{"formula": "Ir(CO)3 on CH3C-precovered Ir(111) (6.2 CH3C/nm²)", "case": "supercell area of 1.61 nm²", "xc": "rev-vdW-DF2", "shortest bond from adsorbate Ir to surface Ir [Å]": 2.53, "shortest bond from adsorbate C to surface Ir [Å]": 1.96, "longest Ir-C bond length within the adsorbate [Å]": 2.11, "longest C-O bond length within the adsorbate [Å]": 1.20}